MgZnSe2 (P-4m2), Li on Zn's site, an ordered alloy
functional: DD-RSH-CAM
distance from the Li atom to its nearest neighbour, Se (charge +1): 2.37 Å
displacement of the Li atom from the lattice site (charge +1): 0.57 Å
distance from the Li atom to its nearest neighbour, Se (charge -1): 2.49 Å
displacement of the Li atom from the lattice site (charge -1): 0.01 Å